TlHCO2 in Pnna, K on Tl's site, in equilibrium with the phases into which the crystal would decompose | r²SCAN with HSE06 band edges (remark: further charges may be stable) | formation energy with Fermi level in mid gap: 0.37 eV